DD-RSH-CAM gives Mg at an interstitial site (Mg_i) in Al7GaN8 (No. 8) (an ordered alloy) (remark: this charge state isn't settled) a distance from the Mg atom to its nearest neighbour, N (charge -1) of 1.98 Å and a distance from the Mg atom to its nearest neighbour, N (charge -2) of 2.05 Å.